Computed values

## ZrY5Sb6 [C2/m, no. 12]
PET-MAD-S 1.6 (machine-learned potential) results
G_VRH: 35.70 GPa
Young's modulus E in the Hill approximation: 89.92 GPa
isotropic Poisson ratio (VRH): 0.259
speed of sound (longitudinal, polycrystalline): 4.254 km/s
isotropic aggregate VS: 2.425 km/s
Debye temperature from elastic wave velocities: 261.6 K

## B3 AlP
SOGGA11 results
G_VRH: 39.97 GPa
Young's modulus E in the Hill approximation: 104.2 GPa
c11: 122.8 GPa
c12: 71.62 GPa
c44: 53.89 GPa
isotropic Poisson ratio (VRH): 0.304

## GaLuY6O [F-43m, no. 216]
SevenNet-l3i5 (machine-learned potential) results
G_VRH: 12.62 GPa
Young's modulus E in the Hill approximation: 34.47 GPa
maximum phonon frequency at Γ (simulation cell): 299.3 cm⁻¹
ΔH_mix relative to Y6Ga2O (Fm-3m) and Y6Lu2O (Fm-3m): 39.86 meV atom⁻¹
isotropic Poisson ratio (VRH): 0.366
speed of sound (longitudinal, polycrystalline): 3.222 km/s

## HfNb2MoC4 [C2/m]
PET-MAD-S 1.6 (machine-learned potential) results
G_VRH: 157.7 GPa
Young's modulus E in the Hill approximation: 398.7 GPa
isotropic Poisson ratio (VRH): 0.264
speed of sound (longitudinal, polycrystalline): 7.243 km/s
isotropic aggregate VS: 4.099 km/s
Debye temperature from elastic wave velocities: 605.8 K

## In5PAs4 [I4/mmm]
MACE-MPA-0 (machine-learned potential) results
G_VRH: 27.90 GPa
Young's modulus E in the Hill approximation: 73.33 GPa
c11: 103.3 GPa
c12: 61.51 GPa
c13: 35.94 GPa
c33: 119.2 GPa

## ordered Cs0.25Rb0.75AuO [Imm2, no. 44]
hybrid DFT (HSE06) results
G_VRH: 11.05 GPa
Young's modulus E in the Hill approximation: 29.11 GPa
ΔH_mix relative to RbAuO (I4/mmm) and CsAuO (I4/mmm): 4.820 meV atom⁻¹
isotropic Poisson ratio (VRH): 0.317
speed of sound (longitudinal, polycrystalline): 2.472 km/s
isotropic aggregate VS: 1.281 km/s

## ordered K0.5Na0.5MgBi [P4mm, no. 99]
DFT-PBEsol results
G_VRH: 12.30 GPa
Young's modulus E in the Hill approximation: 31.22 GPa
c11: 53.94 GPa
c12: 7.29 GPa
c13: 13.53 GPa
c33: 30.84 GPa

## VMg4O5 [I4/m, no. 87]
SevenNet-l3i5 (machine-learned potential) results
remark: not the ground state
G_VRH: 84.83 GPa
Young's modulus E in the Hill approximation: 210.9 GPa
c11: 239.0 GPa
c12: 80.94 GPa
c13: 86.83 GPa
c33: 245.4 GPa

## Zn3Cd3S4Se2 [C2, no. 5]
PET-OMAD-S (machine-learned potential) results
G_VRH: 22.81 GPa
Young's modulus E in the Hill approximation: 61.12 GPa
isotropic Poisson ratio (VRH): 0.340
speed of sound (longitudinal, polycrystalline): 4.352 km/s
isotropic aggregate VS: 2.145 km/s
Debye temperature from elastic wave velocities: 252.6 K

## Ca2HfO4 [Pbam]
DFT-PBEsol results
G_VRH: 73.41 GPa
Young's modulus E in the Hill approximation: 186.3 GPa
isotropic Poisson ratio (VRH): 0.269
speed of sound (longitudinal, polycrystalline): 6.274 km/s
isotropic aggregate VS: 3.528 km/s
Debye temperature from elastic wave velocities: 497.4 K

## Tl2O2ClBr [Pmm2]
rVV10 results
G_VRH: 14.59 GPa
Young's modulus E in the Hill approximation: 38.03 GPa
isotropic Poisson ratio (VRH): 0.303

## PtAl4Ga [P4/mmm]
MACE-MPA-0 (machine-learned potential) results
G_VRH: 42.79 GPa
Young's modulus E in the Hill approximation: 111.3 GPa
c11: 147.2 GPa
c12: 64.82 GPa
c13: 70.50 GPa
c33: 130.7 GPa

## La3Pt2NiSn3 [P-62m]
PET-OMat-S (machine-learned potential) results
G_VRH: 37.75 GPa
Young's modulus E in the Hill approximation: 98.99 GPa
c11: 129.7 GPa
c12: 52.74 GPa
c13: 72.67 GPa
c33: 134.2 GPa

## Pd4PtTa2 [C2/m, no. 12]
MACE-MPA-0 (machine-learned potential) results
G_VRH: 82.13 GPa
Young's modulus E in the Hill approximation: 218.7 GPa
isotropic Poisson ratio (VRH): 0.332
speed of sound (longitudinal, polycrystalline): 4.697 km/s
isotropic aggregate VS: 2.357 km/s
Debye temperature from elastic wave velocities: 313.9 K

## InCdAsS [R3m, no. 160]
DFT-PBEsol results
G_VRH: 22.22 GPa
Young's modulus E in the Hill approximation: 59.04 GPa
c11: 93.65 GPa
c12: 42.57 GPa
c13: 36.15 GPa
c33: 98.86 GPa

## Ni4PtFe2 [Cm, no. 8]
EAM (force field) results
G_VRH: 58.70 GPa
Young's modulus E in the Hill approximation: 158.0 GPa
isotropic Poisson ratio (VRH): 0.346
speed of sound (longitudinal, polycrystalline): 4.693 km/s
isotropic aggregate VS: 2.277 km/s
Debye temperature from elastic wave velocities: 339.0 K